First-principles data

With RPBE//rev-vdW-DF2, we obtain for SiH$_3$ adlayer/MoSi$_2$(10$\bar{1}$1) (hexagonal phase, Si-terminated) (A = 1.07 nm²) (remark: not checked against measurements; the surface itself rearranges; at best metastable in rev-vdW-DF2) a mean energy of formation per adsorbate from SiH$_4$(g) and H$_2$(g) at 7.5 per nm² of 0.28 eV and a mean energy of formation per adsorbate from SiH$_4$(g) and H$_2$(g) at 8.4 per nm² of 0.35 eV.